First-principles data

compound; system; theory; remark; result
B-doped SiGe (F-43m, 8.7×10²⁰ cm⁻³, 3.7% of Ge sites substituted); ordered alloy, neutral dopants in a periodic supercell, undoped r2SCAN lattice parameters, without SOC; TASK on r²SCAN geometries; not checked against measurements; "ΔE_VBM (doped minus undoped, host cores aligned) 0.077 eV; fraction of spectral weight preserved at the valence band edge 99 %; B contribution to the valence band maximum 1.8 %; shift of the conduction band minimum on doping, referenced to the host atomic cores 0.040 eV; Bloch spectral weight of the CB edge 97 %; B-projected weight of the conduction-band edge 0.5 %"
P-4m2 phase of Si3Ge with boron substituted for 3.12% of its germanium atoms (3.8×10²⁰ dopants per cm³); ordered alloy, neutral dopants in a periodic supercell, undoped r2SCAN lattice parameters, without SOC; HSE06 on r²SCAN geometries; not checked against measurements; "ΔE_VBM (doped minus undoped, host cores aligned) 0.055 eV; fraction of spectral weight preserved at the valence band edge 99 %; B contribution to the valence band maximum 1.0 %; shift of the conduction band minimum on doping, referenced to the host atomic cores 0.040 eV; Bloch spectral weight of the CB edge 98 %; B-projected weight of the conduction-band edge 0.4 %"
Fd-3m Ge with [P_Ge] = 1.4×10²¹ cm⁻³ (3.12% of lattice sites); periodically repeated neutral dopants, lattice constants fixed at the undoped r2SCAN values, no SOC, L-point conduction band edge; LAK on r²SCAN geometries; not checked against measurements; "ΔE_VBM (doped minus undoped, host cores aligned) -0.127 eV; fraction of spectral weight preserved at the valence band edge 97 %; P contribution to the valence band maximum 2.3 %; shift of the conduction band minimum on doping, referenced to the host atomic cores -0.170 eV; Bloch spectral weight of the CB edge 95 %; P-projected weight of the conduction-band edge 4.5 %"
silicon (space group Fd-3m) substitutionally doped with nitrogen to 9.2×10²⁰ atoms/cm³ (1.85 atomic percent); periodic impurity array (q = 0), undoped r2SCAN latt. params., site sym. 3m, w/o SOC; DFT (r2SCAN); "not checked against measurements; another form is close in energy, and other methods may prefer it"; "ΔE_VBM (doped minus undoped, host cores aligned) -0.037 eV; fraction of spectral weight preserved at the valence band edge 79 %; N contribution to the valence band maximum 2.4 %; energy of the minority-spin valence band edge relative to the majority-spin edge -0.007 eV; shift of the conduction band minimum on doping, referenced to the host atomic cores 0.005 eV; Bloch spectral weight of the CB edge 73 %"
Fd-3m Si with [Pb_Si] = 1.5×10²¹ cm⁻³ (3.12% of lattice sites); periodic dopants in charge state q = 0, undoped lattice parameters from r2SCAN, w/o SOC; TASK on r²SCAN geometries; not checked against measurements; "ΔE_VBM (doped minus undoped, host cores aligned) 0.119 eV; fraction of spectral weight preserved at the valence band edge 92 %; Pb contribution to the valence band maximum 8.8 %; shift of the conduction band minimum on doping, referenced to the host atomic cores -0.021 eV; Bloch spectral weight of the CB edge 94 %; Pb-projected weight of the conduction-band edge 6.4 %"
P42/mnm phase of SnO2 in which bismuth substitutes for 2.08% of the tin atoms (5.7×10²⁰ dopants per cm³); periodic dopants in charge state q = 0, undoped lattice parameters from r2SCAN, w/o SOC; LAK on r²SCAN geometries; not checked against measurements; "ΔE_VBM (doped minus undoped, host cores aligned) -0.009 eV; fraction of spectral weight preserved at the valence band edge 99 %; Bi contribution to the valence band maximum 0.0 %; energy of the minority-spin valence band edge relative to the majority-spin edge 0.011 eV"
4H-SiC (P63mc) doped with 7.6×10²⁰ cm⁻³ P (1.56% of the Si sublattice); periodic supercell, dopant charge state q = 0, k site next to 4 C, undoped r2SCAN cell parameters, site point group 3m, SOC not included; DFT (r2SCAN); "not checked against measurements; another form is close in energy, and other methods may prefer it"; "ΔE_VBM (doped minus undoped, host cores aligned) -0.022 eV; fraction of spectral weight preserved at the valence band edge 98 %; P contribution to the valence band maximum 0.3 %; shift of the conduction band minimum on doping, referenced to the host atomic cores -0.044 eV; Bloch spectral weight of the CB edge 96 %; P-projected weight of the conduction-band edge 2.8 %"
W-doped In2O3 (Ia-3, 6.25% of In sites substituted, 1.9×10²¹ cm⁻³); neutral dopants periodically arranged on sites of symmetry 2 with 6-fold oxygen coordination, undoped lattice constants from r2SCAN, SOC omitted; LAK on r²SCAN geometries; "not checked against measurements; another form is close in energy, and other methods may prefer it"; "ΔE_VBM (doped minus undoped, host cores aligned) -0.123 eV; fraction of spectral weight preserved at the valence band edge 88 %; W contribution to the valence band maximum 0.2 %; energy of the minority-spin valence band edge relative to the majority-spin edge 0.021 eV; shift of the conduction band minimum on doping, referenced to the host atomic cores 0.047 eV; Bloch spectral weight of the CB edge 97 %"
Zn-doped InAs (F-43m, 5.6×10²⁰ cm⁻³, 3.12% of In sites substituted); periodically arranged neutral impurities, cell dimensions from r2SCAN+rVV10 for the undoped crystal, no spin-orbit interaction; DFT (r2SCAN); not checked against measurements; "ΔE_VBM (doped minus undoped, host cores aligned) 0.049 eV; fraction of spectral weight preserved at the valence band edge 99 %; Zn contribution to the valence band maximum 1.2 %; shift of the conduction band minimum on doping, referenced to the host atomic cores 0.054 eV; Bloch spectral weight of the CB edge 100 %; Zn-projected weight of the conduction-band edge 1.2 %"
silicon (space group Fd-3m) substitutionally doped with aluminum to 9.2×10²⁰ atoms/cm³ (1.85 atomic percent); periodic dopants in charge state q = 0, undoped lattice parameters from r2SCAN, w/o SOC; TASK on r²SCAN geometries; not checked against measurements; "ΔE_VBM (doped minus undoped, host cores aligned) 0.176 eV; fraction of spectral weight preserved at the valence band edge 90 %; Al contribution to the valence band maximum 4.4 %; shift of the conduction band minimum on doping, referenced to the host atomic cores 0.071 eV; Bloch spectral weight of the CB edge 98 %; Al-projected weight of the conduction-band edge 1.2 %"
P-4m2 phase of Si3Ge with antimony substituted for 2.08% of its silicon atoms (7.5×10²⁰ dopants per cm³); ordered alloy, periodic array of neutral dopants, site beside 2 Si and 2 Ge, at the undoped r2SCAN lattice, site symmetry mm2, no spin-orbit coupling; HSE06 on r²SCAN geometries; "not checked against measurements; another form is close in energy, and other methods may prefer it"; "ΔE_VBM (doped minus undoped, host cores aligned) -0.040 eV; fraction of spectral weight preserved at the valence band edge 99 %; Sb contribution to the valence band maximum 2.9 %; shift of the conduction band minimum on doping, referenced to the host atomic cores -0.086 eV; Bloch spectral weight of the CB edge 99 %; Sb-projected weight of the conduction-band edge 3.5 %"
3C polytype of SiC (F-43m) in which aluminum substitutes for 1.56% of the carbon atoms (7.6×10²⁰ dopants per cm³); periodic dopants in charge state q = 0, undoped lattice parameters from r2SCAN, w/o SOC; TASK on r²SCAN geometries; not checked against measurements; "ΔE_VBM (doped minus undoped, host cores aligned) -0.116 eV; fraction of spectral weight preserved at the valence band edge 85 %; Al contribution to the valence band maximum 0.5 %; energy of the minority-spin valence band edge relative to the majority-spin edge 0.013 eV; shift of the conduction band minimum on doping, referenced to the host atomic cores 0.007 eV; Bloch spectral weight of the CB edge 97 %"
bulk ZnO (P63mc) in which titanium occupies 6.25% of the zinc positions (impurity density 2.6×10²¹ cm⁻³); periodic dopants in charge state q = 0, undoped lattice parameters from r2SCAN, w/o SOC; LAK on r²SCAN geometries; "not checked against measurements; dopant states pin the Fermi level, so the carrier count is an estimate"; "ΔE_VBM (doped minus undoped, host cores aligned) -0.022 eV; fraction of spectral weight preserved at the valence band edge 73 %; Ti contribution to the valence band maximum 0.2 %; energy of the minority-spin valence band edge relative to the majority-spin edge 0.001 eV; shift of the conduction band minimum on doping, referenced to the host atomic cores 0.025 eV; Bloch spectral weight of the CB edge 96 %"
rhombohedral InGaZnO4 (R3m) with Zr substituting for 11.1% of the Zn (1.4×10²¹ dopants per cm³); crystal with separate Ga and Zn layers, neutral dopants in a periodic supercell, undoped r2SCAN lattice parameters, without SOC; HSE06 on r²SCAN geometries; not checked against measurements; "ΔE_VBM (doped minus undoped, host cores aligned) -0.193 eV; fraction of spectral weight preserved at the valence band edge 57 %; Zr contribution to the valence band maximum 0.2 %; shift of the conduction band minimum on doping, referenced to the host atomic cores -0.291 eV; Bloch spectral weight of the CB edge 98 %; Zr-projected weight of the conduction-band edge 0.7 %"
germanium (space group Fd-3m) substitutionally doped with lead to 6.8×10²⁰ atoms/cm³ (1.56 atomic percent); periodically repeated neutral dopants, lattice constants fixed at the undoped r2SCAN values, no SOC, L-point conduction band edge; HSE06 on r²SCAN geometries; not checked against measurements; "ΔE_VBM (doped minus undoped, host cores aligned) 0.042 eV; fraction of spectral weight preserved at the valence band edge 98 %; Pb contribution to the valence band maximum 2.7 %; shift of the conduction band minimum on doping, referenced to the host atomic cores 0.005 eV; Bloch spectral weight of the CB edge 98 %; Pb-projected weight of the conduction-band edge 1.3 %"
2H-MoSe2 (P63/mmc) doped on the Se site to Br/(Br + Se) = 6.25% (2.0×10²¹ cm⁻³); bulk layered structure, periodically repeated neutral impurities, r2SCAN+rVV10 lattice of the pure host, spin-orbit coupling not included; HSE06 on r²SCAN+rVV10 geometries; "not checked against measurements; its carriers are neither clearly free nor bound"; "ΔE_VBM (doped minus undoped, host cores aligned) -0.068 eV; fraction of spectral weight preserved at the valence band edge 96 %; Br contribution to the valence band maximum 0.4 %; energy of the minority-spin valence band edge relative to the majority-spin edge 0.128 eV"
bulk ZnO (P63mc) in which hafnium occupies 2.78% of the zinc positions (impurity density 1.2×10²¹ cm⁻³); periodic dopants in charge state q = 0, undoped lattice parameters from r2SCAN, w/o SOC; TASK on r²SCAN geometries; not checked against measurements; "ΔE_VBM (doped minus undoped, host cores aligned) 0.005 eV; fraction of spectral weight preserved at the valence band edge 83 %; Hf contribution to the valence band maximum 0.1 %; shift of the conduction band minimum on doping, referenced to the host atomic cores -0.136 eV; Bloch spectral weight of the CB edge 99 %; Hf-projected weight of the conduction-band edge 1.4 %"
3C polytype of SiC (F-43m) in which tellurium substitutes for 0.926% of the carbon atoms (4.5×10²⁰ dopants per cm³); periodic dopants in charge state q = 0, undoped lattice parameters from r2SCAN, w/o SOC; LAK on r²SCAN geometries; not checked against measurements; "ΔE_VBM (doped minus undoped, host cores aligned) 0.006 eV; fraction of spectral weight preserved at the valence band edge 96 %; Te contribution to the valence band maximum 2.8 %; shift of the conduction band minimum on doping, referenced to the host atomic cores -0.126 eV; Bloch spectral weight of the CB edge 97 %; Te-projected weight of the conduction-band edge 1.8 %"
Sn-doped SiGe (F-43m, 7.3×10²⁰ cm⁻³, 3.12% of Si sites substituted); ordered alloy, neutral dopants in a periodic supercell, undoped r2SCAN lattice parameters, without SOC; HSE06 on r²SCAN geometries; not checked against measurements; "ΔE_VBM (doped minus undoped, host cores aligned) 0.035 eV; fraction of spectral weight preserved at the valence band edge 98 %; Sn contribution to the valence band maximum 3.4 %; shift of the conduction band minimum on doping, referenced to the host atomic cores -0.001 eV; Bloch spectral weight of the CB edge 98 %; Sn-projected weight of the conduction-band edge 1.8 %"
InGaZnO4 (R3m) with Zr on 6.25% of the In sites (7.7×10²⁰ cm⁻³); crystal with Ga and Zn in separate layers, periodic array of neutral dopants, at the undoped r2SCAN lattice, no spin-orbit coupling; LAK on r²SCAN geometries; not checked against measurements; "ΔE_VBM (doped minus undoped, host cores aligned) -0.001 eV; fraction of spectral weight preserved at the valence band edge 98 %; Zr contribution to the valence band maximum 0.0 %; shift of the conduction band minimum on doping, referenced to the host atomic cores 0.043 eV; Bloch spectral weight of the CB edge 98 %; Zr-projected weight of the conduction-band edge 0.4 %"
In-doped SiGe (F-43m, 6.25% of Ge sites substituted, 1.5×10²¹ cm⁻³); ordered alloy, neutral dopants in a periodic supercell, undoped r2SCAN lattice parameters, without SOC; HSE06 on r²SCAN geometries; not checked against measurements; "ΔE_VBM (doped minus undoped, host cores aligned) 0.259 eV; fraction of spectral weight preserved at the valence band edge 89 %; In contribution to the valence band maximum 7.9 %; shift of the conduction band minimum on doping, referenced to the host atomic cores 0.089 eV; Bloch spectral weight of the CB edge 97 %; In-projected weight of the conduction-band edge 3.1 %"
Pb-doped SiGe (F-43m, 7.3×10²⁰ cm⁻³, 3.12% of Ge sites substituted); ordered alloy, neutral dopants in a periodic supercell, undoped r2SCAN lattice parameters, without SOC; TASK on r²SCAN geometries; not checked against measurements; "ΔE_VBM (doped minus undoped, host cores aligned) 0.052 eV; fraction of spectral weight preserved at the valence band edge 97 %; Pb contribution to the valence band maximum 3.6 %; shift of the conduction band minimum on doping, referenced to the host atomic cores -0.004 eV; Bloch spectral weight of the CB edge 98 %; Pb-projected weight of the conduction-band edge 2.3 %"
bulk ZnO (P63mc) in which calcium occupies 6.25% of the zinc positions (impurity density 2.6×10²¹ cm⁻³); periodic dopants in charge state q = 0, undoped lattice parameters from r2SCAN, w/o SOC; LAK on r²SCAN geometries; not checked against measurements; "ΔE_VBM (doped minus undoped, host cores aligned) -0.008 eV; fraction of spectral weight preserved at the valence band edge 89 %; Ca contribution to the valence band maximum 0.4 %; shift of the conduction band minimum on doping, referenced to the host atomic cores 0.155 eV; Bloch spectral weight of the CB edge 93 %; Ca-projected weight of the conduction-band edge 1.1 %"
GaAs (F-43m) with Be on 3.7% of the Ga sites (8.1×10²⁰ cm⁻³); periodic array of neutral dopants, at the undoped r2SCAN lattice, no spin-orbit coupling; HSE06 on r²SCAN geometries; not checked against measurements; "ΔE_VBM (doped minus undoped, host cores aligned) 0.084 eV; fraction of spectral weight preserved at the valence band edge 99 %; Be contribution to the valence band maximum 0.6 %; shift of the conduction band minimum on doping, referenced to the host atomic cores 0.075 eV; Bloch spectral weight of the CB edge 97 %; Be-projected weight of the conduction-band edge 0.4 %"